formula & space group & system & functional & remark & result \\
\hline
H/Si(100)-(2×1) (1 ML, one H per dimer atom) & - & Si atom (in C4H12NSi; bonded to 2 H and N, and to Si of the surface) of the adsorbed product of the step Si-H* + SiH2(NEt2)2 → Si-SiH2(NEt2)* + HNEt2, adsorbed at an areal density of 0.85/nm² & r²SCAN on r²SCAN+rVV10 geometries & the product may have lower forms & Si Bader charge (ground state) 2.22 e; final-state Bader charge of Si, including the core-hole charge 1.24 e; Bader electrons gained by the adsorbate upon core-hole creation (overestimates the charge transfer) 0.91 \\
bare (10-10) face of AlN & - & Si atom (bonded to 2 H and 2 Cl) of intact adsorbed SiH2Cl2, adsorbed at an areal density of 1.08/nm² & r²SCAN on r²SCAN+rVV10 geometries & at best metastable, as a reacted form is lower; less sure, as electrons probably drifted into a level that the hole pulls down & final-state Bader charge of Si, including the core-hole charge 1.80 e; Bader electrons gained by the adsorbate upon core-hole creation (overestimates the charge transfer) 0.31 \\
gaseous trisilylamine (SiH3(NSi2H6)) & - & Si atom (bonded to 3 H and N; one of 3 alike), isolated gas-phase molecule & r²SCAN on r²SCAN+rVV10 geometries & - & Si Bader charge (ground state) 2.74 e; final-state Bader charge of Si, including the core-hole charge 2.08 e \\
InGaZnO4 (amorphous, 6.9 surface OH per nm²) & - & Si atom (bonded to 3 C, and to O of the surface) of intact adsorbed SiMe3Cl, adsorbed at an areal density of 0.86/nm² & r²SCAN on r²SCAN+rVV10 geometries & one small patch, and a learned potential made the glass; the surface is metastable, as it has a lower form; partly dissociated, with a bond stretched by over 18%; at best metastable, as a reacted form is lower & Si Bader charge (ground state) 2.80 e; final-state Bader charge of Si, including the core-hole charge 1.87 e; Bader electrons gained by the adsorbate upon core-hole creation (overestimates the charge transfer) 0.22 \\
amorphous SiO2 with 4.1 Si-CH3 per nm² & - & surface Si atom (bonded to 4 O, and to C of the adsorbate; 3.3 Å below the adsorbate-free surface's top heavy atom) beside intact adsorbed 1,3-dimethylimidazol-2-ylidene, coverage 0.69 per nm² & r²SCAN on r²SCAN+rVV10 geometries & one small patch, and a learned potential made the glass & Si Bader charge (ground state) 3.20 e; final-state Bader charge of Si, including the core-hole charge 3.22 e \\
NiSi(010) (clean surface, Pnma indexing, b = shortest axis) & - & surface Si atom (bonded to 4 Ni and Si, and to O of the adsorbate; 0.1 Å below the adsorbate-free surface's top heavy atom; one of 2 alike) beside intact adsorbed acetylacetone (enol), adsorbed at an areal density of 0.89/nm² & r²SCAN on r²SCAN+rVV10 geometries & the thin slab distorts; the surface is metastable, as it has a lower form & Si Bader charge (ground state) 0.77 e; final-state Bader charge of Si, including the core-hole charge 0.06 e \\
clean CoSi2(111) surface with Si–Co–Si trilayer termination & - & surface Si atom (bonded to 3 Co, and to S of the adsorbate; 0.2 Å above the adsorbate-free surface's top heavy atom) beside adsorbed atomic S, adsorbed at an areal density of 0.91/nm² & r²SCAN on r²SCAN+rVV10 geometries & a bond of the surface opens & Si Bader charge (ground state) 0.69 e; final-state Bader charge of Si, including the core-hole charge -0.05 e \\
β-Ga2O3 & C2/m & N on O's site next to Si on Ga's site, charge 0, on the O site with 4 Ga at 1.87 to 2.07 Å and the Ga site with 4 O at 1.84 to 1.87 Å, atom: Si with 3 O at 1.67 Å and 1 N at 1.70 Å, part of the defect & r2SCAN & - & net Bader charge on Si in the ground state 3.16 e \\
4H-CSi & P63mc, #186 & pair made of a H interstitial defect and an O interstitial defect, 4H polytype, charge +1, on the C site with 4 Si at 1.88 to 1.90 Å, atom: Si with 1 O at 1.75 Å and 3 C at 1.82 to 1.86 Å, 1.7 Å from the defect & r2SCAN & - & net Bader charge on Si in the ground state 2.82 e; Si Bader charge variation ΔQ with respect to the perfect lattice 0.09 e \\
pristine C54 TiSi2(001) & - & surface Si atom (bonded to 2 Si and 4 Ti, and to C of the adsorbate; level with the adsorbate-free surface's top heavy atom) beside intact adsorbed pyridine, adsorbed at an areal density of 0.64/nm² & r²SCAN on r²SCAN+rVV10 geometries & the thin slab distorts; the surface is metastable, as it has a lower form & Si Bader charge (ground state) 0.13 e; final-state Bader charge of Si, including the core-hole charge -0.59 e \\
bare cubic TaN(100), distorted & - & Si atom (bonded to N and 3 C) of intact adsorbed SiMe3(NMe2), coverage 0.65 per nm² & r²SCAN on r²SCAN+rVV10 geometries & the thin slab distorts; the surface is metastable, as it has a lower form; at best metastable, as a reacted form is lower & Si Bader charge (ground state) 2.84 e \\
Re & P63/mmc & Si migration by the vacancy mechanism, on Re's site, paired with a vacancy of Re & r2SCAN & - & Q_Bader(Si), lowest-energy state -0.06 e; magnetic moment of Si in the lowest-energy state 0.0 μ_B; relaxation volume Ω_rel of the lowest-energy state -6.3 Å3; shortest Si–Re interatomic distance in the most stable configuration 2.68 angstrom \\
N2OSi2 & Cmc21, #36 & vacancy on the O sublattice, net charge +2 e & r2SCAN & the vacancy's electrons may be shared out unevenly & average net Bader charge of 2 silicon atoms at a distance of 2.2 Å from the defect centre 2.95 e; average net Bader charge of 2 nitrogen atoms at a distance of 2.7 Å from the defect centre -2.28 e; average net Bader charge of 4 nitrogen atoms at a distance of 2.8 Å from the defect centre -2.28 e; average net Bader charge of 2 oxygen atoms at a distance of 3.3 Å from the defect centre -1.63 e; average net Bader charge of 2 silicon atoms at a distance of 3.4 Å from the defect centre 3.13 e; average net Bader charge of 2 nitrogen atoms at a distance of 3.5 Å from the defect centre -2.31 e \\
OH-terminated m-HfO2(-111) (terminal OH: 2.3 nm⁻², bridging OH: 2.3 nm⁻²) & - & Si atom (bonded to 3 O and C, and to O of the surface) of intact adsorbed SiPh(OMe)3, adsorbed at an areal density of 0.76/nm² & r²SCAN on r²SCAN+rVV10 geometries & - & Si Bader charge (ground state) 3.10 e; final-state Bader charge of Si, including the core-hole charge 2.88 e; Bader electrons gained by the adsorbate upon core-hole creation (overestimates the charge transfer) 0.27 \\
Si0.5Ge0.5(100)-(2×1) slab whose dimer atoms each carry one H & - & surface Si atom (bonded to H and 2 Ge, and to O of the adsorbate; 0.6 Å above the adsorbate-free surface's top heavy atom) beside reacted O2 (inserted into a surface Si-Si bond), adsorbed at an areal density of 0.82/nm² & r²SCAN on r²SCAN+rVV10 geometries & one random arrangement of the alloy; other products may be lower & Si Bader charge (ground state) 1.64 e; final-state Bader charge of Si, including the core-hole charge 0.92 e \\
bare β-Si3N4 (10-10) surface & - & surface Si atom (bonded to 3 N, and to Cl of the adsorbate; 0.4 Å above the adsorbate-free surface's top heavy atom; Si-N 1.71 to 1.72 Å, Si-adsorbate Cl 2.06 Å; one of 2 alike) beside reacted HfCl4 (split into Cl2Hf (on N and Si) and 2 × Cl (on Si)), adsorbed at an areal density of 0.76/nm² & r²SCAN on r²SCAN+rVV10 geometries & other products may be lower & Si Bader charge (ground state) 3.05 e; final-state Bader charge of Si, including the core-hole charge 2.91 e; full span of initial-state Si 2p3/2 XPS shifts within the set of like atoms (highest − lowest) 0.18 eV \\
Ir(111)-(2×2) with 0.25 ML of O in fcc sites & - & Si atom (in H4NSi3; bonded to H and N, and to O and Ir of the surface) of reacted trisilylamine (split into H4NSi3 (on Ir and O) and 5 × H (on Ir)), adsorbed at an areal density of 0.98/nm² & r²SCAN on r²SCAN+rVV10 geometries & other products may be lower & Si Bader charge (ground state) 2.73 e; final-state Bader charge of Si, including the core-hole charge 2.06 e; Bader electrons gained by the adsorbate upon core-hole creation (overestimates the charge transfer) 1.33 \\
bare NiAl(110) & - & Si atom (in Br3Si; bonded to 3 Br, and to Ni of the surface) of reacted SiBr4 (split into Br3Si (on Al and Ni) and Br (on Al and Ni)), coverage 1.08 per nm² & r²SCAN on r²SCAN+rVV10 geometries & other products may be lower & Si Bader charge (ground state) 1.71 e; final-state Bader charge of Si, including the core-hole charge 0.70 e; Bader electrons gained by the adsorbate upon core-hole creation (overestimates the charge transfer) 1.10 \\
HfZrO4 & Pc & Si on Hf's site next to a vacancy of O, polar orthorhombic phase, Hf and Zr in alternate (001) planes, charge -2, on the O site with 2 Hf at 2.04 to 2.13 Å and 1 Zr at 2.17 Å, atom: Si with 2 O at 1.73 to 1.74 Å, 1 Zr at 2.81 Å and 1 Hf at 2.89 Å, part of the defect & r2SCAN & - & net Bader charge on Si in the ground state 0.97 e \\
gaseous octamethylcyclotetrasiloxane (OMCTS) & - & Si atom (bonded to 2 O and 2 C; one of 4 alike), isolated gas-phase molecule & r²SCAN on r²SCAN+rVV10 geometries & - & Si Bader charge (ground state) 3.03 e; final-state Bader charge of Si, including the core-hole charge 2.62 e \\
GaAs & F-43m & Si on Ga's site at the extrinsic stacking fault on (111), charge +1 & r²SCAN (VASP) & - & Q_Bader(Si), site nearest the fault plane 1.1 e; minimum Si–As separation for the site nearest the fault plane 2.394 angstrom; off-center displacement of Si at the site closest to the fault plane 0.01 angstrom; silicon Bader net charge away from the fault (bulk-like site) 1.1 e; smallest silicon–arsenic separation well away from the fault 2.397 angstrom; off-site shift Δr(Si) at a site remote from the fault 0.01 angstrom \\
ZrN & Fm-3m & Si on Zr's site & r2SCAN & - & partial charge on silicon from Bader analysis 2.73 e; Si magnetic moment 0.0 μ_B; V_rel -6.3 Å3; d_min(Si-N) 2.02 angstrom \\
B2Ti & P6/mmm, #191 & vacancy-mediated migration of Si, Ti-site substitutional–vacancy pair, vacancy also on the Ti site & r2SCAN & - & Q_Bader(Si), lowest-energy state 1.86 e; magnetic moment of Si in the lowest-energy state 0.0 μ_B; relaxation volume Ω_rel of the lowest-energy state -0.8 Å3; shortest Si–B interatomic distance in the most stable configuration 2.03 angstrom \\